Ga₄InPSb₄ (space group R3m) / r2SCAN+SOC (remark: doubtful: it includes the strain energy of another functional's geometry) / ΔHf -0.2 eV atom⁻¹
(1 0 0) Pd₂Mg surface (space group Pnma), d_slab = 10.9 Å / HSE06 (remark: doubtful: it includes the strain energy of another functional's geometry) / surface energy per unit area 1.4 J/m²
sanmartinite (WZnO₄), Sc_Zn, 1/4 substitution / PBEsol / substitution energy E_sub -4.1 eV
ZrPtGa2 (space group Pnma), neutral Pt-on-Zr antisite, 32-atom cell / r2SCAN / D(E) averaged from about 0.4 eV below to about 0.4 eV above EF 0.320 states/eV per atom
Al₂GaAg₃ (space group Pmmn), V_Ag[0] (site 1 of 2), supercell size: 24 atoms / HSE06 (remark: doubtful) / D(E) averaged from about 0.4 eV below to about 0.4 eV above EF 0.214 states/eV per atom
(1 1 0) Ni₃PtFe₃Mn surface (space group P4mm), d_slab = 7.3 Å / HSE06 / D(E) averaged from about 0.2 eV below to about 0.2 eV above EF 0.246 states/eV per atom / degree of spin polarisation around EF -24.25 % / highest spin magnetic moment among all atomic sites 4.318 μ_B
(0 1 0) Zn₂HgO₃ surface (space group Fdd2), d_slab = 5.1 Å / optB88-vdW / theoretical band-gap energy 1.9 eV
Zn₃AuIr₂ (space group C2/m) / r2SCAN / D(E) averaged from about 0.4 eV below to about 0.4 eV above EF 0.210 states/eV per atom
La2Cu4AlSn3 (space group C222), In substituting for Sn (4-fold site), 1 in 9 / r2SCAN / D(E) averaged from about 0.4 eV below to about 0.4 eV above EF 0.384 states/eV per atom
D022 Al₃Nb (space group I4/mmm) / PBEsol / a-axis length 3.824 Å / c lattice constant 8.567 Å [measured: a = 3.842, c = 8.604 Å (D0_22, polycrystal, about 0.6 at.% Ni dissolved, X-ray diffraction)]
PdRb₂P₂ (space group Cmcm), P_Pd[0], 30-atom simulation cell, with respect to the elemental phases / HSE06 / formation enthalpy 2.5 eV
rock-salt CdS, Sb_Cd, Sb doping level: 25% / rMGGAC (remark: doubtful: the moment doesn't fit the electron count, so bands are partly filled on this k-mesh) / total magnetization of the cell 0.563 μ_B / highest spin magnetic moment among all atomic sites 0.157 μ_B
(0 0 1) GaRh₅Y₆ surface (space group Immm), d_slab = 21.7 Å / r2SCAN / avg. NN distance rNN 2.903 Å / film thickness t from the outermost nuclear positions 19.73 Å / shortest nearest-neighbor distance 2.748 Å
Al₂AgMgSr (space group Imm2) / r2SCAN / a-axis length 4.423 Å / unit cell dimension b 4.556 Å / c lattice constant 11.60 Å
ZnHg₂Cd₂Se₃S₂ (space group Cm) / Stillinger-Weber (force field) / arithmetic mean of the Voigt and Reuss shear moduli 28.54 GPa / VRH Young's modulus 74.06 GPa / largest normal-mode wavenumber at the simulation cell's Brillouin-zone center 415.2 cm-1 / formation energy referenced to the Cm phases of Cd₂Hg₂ZnS₅ and Cd₂Hg₂ZnSe₅ 7.089 meV/atom / Poisson's ratio (Hill) 0.298 / longitudinal sound velocity vl (polycrystalline) 3.922 km s⁻¹
Pb₆S₂SeTe₃ (space group C2/m), V_Pb[0] (site 2 of 2), supercell size: 36 atoms / HSE06 / theoretical largest energy gap near the Fermi level 1.191 eV / theoretical ε(lowest unoccupied) − ε(highest occupied) 0.000 eV